Task: estimate the DFT (PBEsol) result for the neutral point defect v_Mg in MgCdZn2O4 (P2/m) (32-atom supercell, referenced to the pure elements).
Answer: formation energy E_f 6.08 eV

Q: What does hybrid DFT (HSE06) give for BaCeN2 (P63/mmc)?
A: The theoretical lowest direct bandgap is 1.639 eV.

Q: What does DFT (r2SCAN) give for Cd5S4Se (Cm)?
A: The cell length a is 7.266 Å, the b-axis lattice constant is 4.195 Å and the c is 17.31 Å.

Task: estimate the DFT (r2SCAN) result for the point defect Bi_Ge (next to 1 Ge, 2 Ir and 1 Rh) in Ca2IrRhGe4 (Amm2) (1-in-16 replacement).
Answer: density of electronic states g(E) within roughly 0.4 eV on either side of the Fermi level 0.399 states/eV per atom

Task: estimate the MS-PBEl result for the (110) AuSn4Sb surface (C2/c) (film thickness 11.4 Å).
Answer: work function φ 3.95 eV

Q: What does DFT (r2SCAN) give for the point defect Ru_Pt in FePt2Ni (P4/mmm) (1-in-16 replacement)?
A: The density of electronic states g(E) within roughly 0.4 eV on either side of the Fermi level is 0.605 states/eV per atom, the electron spin polarization in an energy window around E_F is -47.31 % and the max. atomic spin moment m_s is 3.484 Bohr magnetons.

Q: What does PET-MAD-S 1.6 (machine-learned potential) give for Hf2Zn2Ga (Cmmm)?
A: The enthalpy of formation is -0.34 eV/atom.

Q: What does DFT (PBEsol) give for Ti3Mo2 (R-3m)?
A: The density of electronic states g(E) within roughly 0.2 eV on either side of the Fermi level is 1.274 states/eV per atom, the polycrystalline shear modulus in the Voigt-Reuss-Hill approximation is 56.47 GPa, the Young's modulus (Voigt–Reuss–Hill average) is 151.9 GPa, the C11 is 240.2 GPa, the C12 is 141.8 GPa and the C13 is 110.1 GPa.

Task: estimate the DFT (r2SCAN) result for the (100) surface of GaAl4P4As (Imm2) (5.8 Å film).
Answer: theoretical lowest direct bandgap 0.863 eV

Task: estimate the hybrid DFT (HSE06) result for the (110) Ir4Zn5 surface (I4/mmm) (film thickness 5.6 Å).
Answer: theoretical band-gap energy 0.00 eV

Q: What does r²SCAN+rVV10 give for the point defect As_Co in B2 CoGa (1-in-16 replacement) (remark: doubtful: the cells may be in different spin or electronic states, so their differences needn't come from the stated change)?
A: The substitution energy E_sub is 2.23 eV.

Task: estimate the GW (G0W0 from r²SCAN) result for the neutral point defect v_Al (site 2 of 2) in cordierite (Mg2Al4Si5O18) (periodic cell with 58 atoms).
Answer: theoretical largest spacing between adjacent energy levels near the Fermi level 2.952 eV and theoretical energy gap between occupied and unoccupied states 2.671 eV